DFT results

Calculations on BiSb3Te4S2 [No. 6] with r2SCAN+D4 (remark: doubtful: it includes the strain energy of another functional's geometry) yield an energy of mixing from Bi2Te2S and Sb2Te2S in the R-3m structure of 2.163 meV/atom.